Formula; System; Theory; Remark; Activation barrier (from the adsorbed state) [eV]; Transition-state energy (relative to the separated reactants) [eV]; Reverse barrier [eV]
clean AlAs (110); "reaction PH3(g) → PH2* + H* (dissociative adsorption; PH2 goes to the Al atom and H to the As atom) at two bonded surface atoms (bare Al and bare As), 1.36 nm² cell"; ωB97M-V//r2SCAN+rVV10; r2SCAN+rVV10 missed its lab check on barriers; 1.68; 0.71; 1.35